According to DFT-HSE06, vanadium replacing Mg in MgO (charge +2, spin 1/2, about D4h symmetry, nucleus: V with 6 O at 1.90 to 1.99 Å, part of the defect and with the most spin) has a N↑ − N↓ in the atom's Voronoi cell of 0.964 electrons, a net s-electron spin within the atom's projector augmented-wave sphere of 0.006 electrons, a p-projected spin magnetization within the atom's PAW sphere of 0.009 electrons and a Nd↑ − Nd↓ in the atom's PAW sphere of 0.948 electrons.
At the r²SCAN ΔSCF level, a Zn atom (neighbours O at 1.96, 1.96, 2.03 and 2.14 Å; nearest metal Zn at 2.88 Å) in gallium zinc oxide (amorphous, 1 Ga per 5 Zn) (pristine, quenched model 7) (remark: not checked against measurements; a learned potential made the glass) shows a XPS chemical shift ΔEb of the Zn 2p level relative to its mean in the defect-free film of 0.16 eV.
According to RPBE//r²SCAN+rVV10, the etch step (*NH)2(*O)Si(OH) + HF(g) + H2O(g) → (*NH)2(*O)SiF + H2O(g) + H2O(g) (HF replacing OH, with H2O as the proton's relay) on a-Si2N2O slab carrying 1.7 NH2, 3.4 OH and 3.4 NH per nm² of surface (at the silicon atom that originally has 1.62 and 1.66 Å Si-O bonds and 1.70 and 1.73 Å Si-N bonds, losing the 1.62 Å bond, 1.18 nm² per cell) (remark: not checked against measurements; one patch of a glass that a learned potential made; one site of one small amorphous model; the surface is metastable, as it has a lower form) has a ΔE_ads of the co-adsorbed reactant pair (negative if favorable) of -0.85 eV.
At the LAK on r²SCAN geometries level, an O atom (bonded to 2 In and 1 Zn; 3.11 Å from the defect) at an O vacancy holding one H (charge -1; as H on metal; the missing O was bonded to 2 In and 1 Ga; nearest metals In at 2.0 Å, Ga at 2.2 Å, In at 2.3 Å, In at 3.4 Å and Ga at 3.6 Å) in amorphous InGaZnO_x (In/Ga/Zn molar ratio 3/1/1) (remark: such values missed their lab check; a learned potential made the glass; metals trap two of the electrons, and in HSE06 such forms are almost never as stable as charge +1) shows a ¹⁷O NMR quadrupolar coupling parameter C_Q of 3.88 MHz.